{"compound": "PdNiGeSi (0 1 0)", "space_group": "No. 26", "system": "17.8 Å film", "method": "PBE", "work function φ [eV]": 4.24}
{"compound": "MoCo2B4 (1 0 0)", "space_group": "No. 71", "system": "4.5 Å film", "method": "PBE", "work function φ [eV]": 5.14}